Calculated properties

Within GFN1-xTB (tight binding), titania(B) (C2/m, monoclinic) is found to have a ΔE vs. anatase of -76.73 meV atom⁻¹.